Simulation summary

[transition-state theory on optB88-vdW//r²SCAN+rVV10 (no better than guessing on published processes)] bare Cu(111) versus methylated amorphous SiO2 (a model of SiOCH), with 2.8 Si-CH3 and 1.4 OH per nm², initial uptake of AlCl3 after the inhibitor (dimethylamino)trimethylsilane (100 Pa; a full layer wherever it stays), precursor at 10 Pa (remark: r2SCAN+rVV10 missed its lab check on sticking probabilities; first steps on ideal surfaces, not a film's selectivity; one patch of a glass that a learned potential made; the limits are for a further step that takes 1 s or no time; the slab may have a lower form; this approach missed its lab check on selectivity; uptake on Cu(111) may be too high): lower limit of log10 r_uptake(Cu(111)) − log10 r_uptake(SiOCH) at 150 °C = -3.8, lower limit of log10 r_uptake(Cu(111)) − log10 r_uptake(SiOCH) at 250 °C = 0.1, lower limit of log10 r_uptake(Cu(111)) − log10 r_uptake(SiOCH) at 350 °C = -1.6, upper bound of log_10(r_Cu(111)/r_SiOCH), r = uptake rate, at 150 °C = 6.5, upper bound of log_10(r_Cu(111)/r_SiOCH), r = uptake rate, at 250 °C = 6.2, upper bound of log_10(r_Cu(111)/r_SiOCH), r = uptake rate, at 350 °C = 6.0
[optB88-vdW//rev-vdW-DF2] *CH3O → *CH3 + *O on NbSi2(10-12) (Si-terminated) (remark: the same calculation in rev-vdW-DF2 missed its lab check; a structure isn't fully relaxed; the surface itself rearranges): intrinsic activation energy of the surface step, from the adsorbed reactant = 1.27 eV
[r²SCAN+rVV10] ferroelectric orthorhombic phase of HfO2 with 12.5% Ce on cation sites, the dopants filling neighbouring cation layers perpendicular to [010] one after another, no applied stress, Hf28Ce4O64 supercell, polarity inversion in 32 f.u. via the lowest-energy unconstrained route found: saddle-point volume per cation site = 34.04 Å3, calculated band gap Eg (at the transition state) = 2.16 eV
[transition-state theory on RPBE//r²SCAN+rVV10] amorphous Si3N4 surface terminated with 4.3 NH2 and 4.3 NH per nm², etch step (*N)2(*NH)SiF + H2O(g) → (*N)(*NH)SiF(OH) + *NH (H2O breaking the Si-N back bond (to *N)), central Si with r(Si–F) = 1.61 Å and r(Si–N) = 1.70, 1.78, 1.82 Å before reaction, scissile bond 1.82 Å, A_cell = 1.16 nm² (remark: r2SCAN+rVV10 missed its lab check on barriers; its edge-sharing tetrahedra may be unusually reactive; one patch of a glass that a learned potential made; one site of one small amorphous model; the surface is metastable, as it has a lower form): log₁₀[r(1 Torr, 250 °C)/s⁻¹] for reaction from the gas phase (r per free site) = -11.5, log₁₀[r(1 Torr, 600 °C)/s⁻¹] for reaction from the gas phase (r per free site) = -6.2, log₁₀ of the surface reaction rate constant k (s⁻¹) from the adsorbed state at 25 °C = -15.7, log₁₀ of the surface reaction rate constant k (s⁻¹) from the adsorbed state at 250 °C = -4.1, log₁₀ of the surface reaction rate constant k (s⁻¹) from the adsorbed state at 600 °C = 2.0
[scalar-relativistic ωB97M-V] an isolated pair of neutral Ni and Tl atoms, lowest electronic state found, head-on collision, by centre-of-mass energy (remark: not checked against measurements): r_min at 300 eV = 0.896 Å, r_min at 1000 eV = 0.664 Å, r_min at 3000 eV = 0.4883 Å
[hybrid DFT (HSE06)] anatase titania in I41/amd, No. 141, substitutional manganese impurity at the titanium site (MnTi), charge-state-specific ground-state geometry (remark: an unsure charge correction; the supercell may bias an open shell's anisotropy; a doubtful electronic state; not checked against measurements): change in defect formation energy at +1.5% volumetric strain under hydrostatic deformation, charge state -1, Fermi level at the VBM = -33 meV, E_form(ε_biax = +2%) − E_form(ε_biax = 0), (001) plane, q = -1, EF = EV = -264 meV, formation energy relative to the unstrained crystal at +1% strain under [100] uniaxial stress, charge -1, Fermi energy at the valence band edge = -73 meV
[DFT (r2SCAN)] wurtzite AlN with Hf on 2.08% of the cation sites and C on 2.08% of the anion sites, stress-free, one quasi-random Al47HfCN47 cell (remark: not checked against measurements): a-axis lattice constant = 3.125 Å, lattice constant c = 4.973 Å
[DD-PBE0 on r²SCAN geometries] an extra Cu atom in amorphous SiOₓ with x = 1.5, mean over cells' lowest sites (remark: not checked against measurements; the glass is a bond-switching model): donor level (+/0) above Ev = 3.18 eV, acceptor level (0/−) above Ev = 3.65 eV
[TASK] Mg on In's site near the interface of amorphous Al2O3 on amorphous In3GaZn2O8, 2.4 Å into the amorphous In3GaZn2O8 from interface 1 (remark: one site in one model; a metastable level in HSE06; the glass itself may hold the carrier; includes a wider rearrangement of the stack; the same calculation in HSE06 missed its lab check): (+1/0) charge transition level above the VBM of amorphous In3GaZn2O8 = 0.51 eV
[transition-state theory on r²SCAN+rVV10] clean (100) surface of TiN, reaction MoOCl4 → MoOCl3* + Cl* at a full inhibitor layer of butylphosphonic acid (bound by BuPO3H2 → PC4H10O3* + ½ H2; 5.6 per nm²), less one molecule per cell,, supercell area 1.78 nm², p_gas = 10 Pa (remark: not checked against measurements; a product has no bond to the surface, and might desorb; each molecule is taken to wait as the bound ion; from a constrained structure, not a true saddle; its electronic state is in doubt; the adsorbed precursor is ionized, so this holds only at about one per cell; the product can fall back, so it assumes a further step that takes 1 s; with estimated vibrations): log10 of the net rate per site in s⁻¹ at 250 °C, ignoring competing reactions = 0.0, log10 of the net rate per site in s⁻¹ at 400 °C, ignoring competing reactions = -0.4, log10 of the net rate per site in s⁻¹ at 550 °C, ignoring competing reactions = -2.0
[r²SCAN with HSE06 band edges + a hydrogenic model with r²SCAN's band mass] zinc(II) selenide (ZnSe), substitutional nitrogen impurity at the selenium site (NSe), at the chemical-potential limit giving the lowest formation energy, Δμ(N) = -1.03 eV, Δμ(Se) = -1.7 eV (elemental references) (remark: not checked against measurements): defect formation energy at the valence band maximum (q = 0) = 2.88 eV
[LAK + Landauer transport] O atom occupying a grain-boundary interstice in hcp Ru, asymmetric 77° boundary, (9 -5 -4 -3)/(-3 8 -5 -7), site 22 of 116, sorted from most to least stable with an ML potential, 1.09 solute atoms nm⁻² (remark: the same calculation in r2SCAN missed its lab check on pure metals' clean boundaries): solute-induced increase in specific grain boundary resistance = 0.062 fΩ m², specific resistance (resistance × area) = 0.775 fΩ m², average reflection probability R for electrons incident from the (9 -5 -4 -3) grain = 53.5 %, average reflection probability R for electrons incident from the (-3 8 -5 -7) grain = 57.0 %, ballistic Landauer conductance per unit area = 0.7133 ×10¹⁵ S/m²
[ωB97M-V/SMD//B3LYP-D4 with 12 explicit outer waters and a learned potential's vibrations] the aqueous conversion of [In(N2H5)(OH)(H2O)4]³⁺ (octahedral, singlet, ligand bound by 1 amine N, protonated at amine N) to [In(N2H4)(H2O)6]³⁺ (capped trigonal prismatic, singlet, ligand bound by 1 amine N), balanced by liquid water; ligand, in any protonation state: hydrazine (remark: not checked against measurements; unsure by about 10 kJ/mol): ΔG° at 25 °C = 11.0 kJ/mol
[rev-vdW-DF2] *CH3CHCH → *CH3CCH + *H on RuAl(100) (Al-terminated) (remark: not checked against measurements; the program warned about an electronic state): ΔE of reaction with adsorbates at infinite separation = 0.35 eV
[r²SCAN on r²SCAN+rVV10 geometries] bare NiAl (110) substrate, Cl atom (in Cl3MoO; bonded to Mo, and to Al of the surface; Cl-Mo 2.42 Å, Cl-surface Al 2.39 Å; one of 2 alike) of reacted MoOCl4 (split into Cl3MoO (on Al and Ni) and Cl (on Al and Ni)), adsorption density 1.08 nm⁻² (remark: other products may be lower): ground-state QTAIM charge of Cl = -0.69 e, Bader charge of Cl with the core hole (hole charge included) = -0.09 e, number of electrons gained by the adsorbate on core-hole formation from Bader analysis, which overestimates the charge transfer = 0.63, range of initial-state Cl 2p3/2 core-level shifts among like atoms (max − min) = 0.09 eV
[PBEsol ΔSCF on r²SCAN+rVV10 geometries] O-covered Mo(110) (0.50 ML, threefold sites, 2×1), C atom (bonded to 2 H and 2 C; 1.7 Å above the adsorbate-free surface's top heavy atom) of intact adsorbed 3-hexyne, adsorption density 0.89 nm⁻² (remark: not checked against measurements; a bond of the surface opens): core-level C 1s binding-energy shift (relative to C bonded to 2 H and 2 C in gaseous hexyne, after adding the adsorbate-free surface's work function) = -1.59 eV